DFT results

## Ti3W2Zn (space group P4/mmm)
PET-OMat-S (machine-learned potential) results
elastic constant C44: 36.84 GPa
Poisson's ratio (Hill average): 0.388
longitudinal speed of sound in a polycrystal: 4.301 km/s
transverse speed of sound in a polycrystal: 1.839 km/s
elastic Debye temperature: 245.3 K